Computed values

We ran WC on monoclinic Zr2TaNb2Fe (C2/m) (remark: doubtful: it includes the strain energy of another functional's geometry) and found that its formation energy referenced to the R-3m phases of Zr2Nb3Fe and Zr2Ta3Fe is 0.166 meV per atom.